adsorbed Al(Me-amd)(C2H5) on NiAl(110) with Al/Ni termination (Me-amd: N,N'-dimethylacetamidinate) was studied in rev-vdW-DF2, where its adsorbate net charge from Bader charge analysis equals 0.43 e, its adsorption-induced work function change at a coverage of one adsorbate per 0.94 nm² equals -1.39 eV and its highest harmonic wavenumber of the adsorbate equals 3037 cm⁻¹.